First-principles data

crystal & case & theory & remark & result \\
\hline
N_O defect near the interface between amorphous HfO$_{2}$ and the amorphous SiO$_{2}$ beneath it & site in the amorphous HfO$_{2}$ film, 0.7 Å off interface 1, bonds to 1 hafnium and 1 silicon & hybrid DFT (HSE06) & one site in one model; one charge is only metastable; the glass itself may hold the carrier; not converged with the cell's size; this method missed its lab check & (+3/+2) charge transition level above the VBM of amorphous HfO$_{2}$ -0.42 eV; thermodynamic transition level (+3/+2), energy below the conduction band minimum of amorphous HfO$_{2}$ 5.98 eV; (+3/+2) charge transition level above the VBM of amorphous SiO$_{2}$ 0.40 eV; thermodynamic transition level (+3/+2), energy below the conduction band minimum of amorphous SiO$_{2}$ 7.07 eV \\
H interstitial near the amorphous HfO$_{2}$/amorphous Al$_{2}$O$_{3}$ interface & 1.9 Å inside a-Al$_{2}$O$_{3}$ from interface 1, coordinated by 1 O (q = +1) or 2 Al (q = -1) & HISS & one site in one model; a metastable level in HSE06; the H stays a proton, with its electrons on the stack's own atoms; not converged with the cell's size; the same calculation in HSE06 missed its lab check & (0/-1) charge transition level above the VBM of amorphous HfO$_{2}$ 2.90 eV \\